{"formula": "vacancy-compensated Al-doped Pca2₁ HfO2, Al on 6.25% of cation sites and vacancies on 1.56% of O sites", "case": "(001) film at +1% biaxial strain, one quasi-random Hf30Al2O63 cell, lowest unconstrained path found for polarization reversal in 32 formula units", "xc": "LDA", "remark": "not checked against measurements", "switching barrier [meV per formula unit]": 42.7}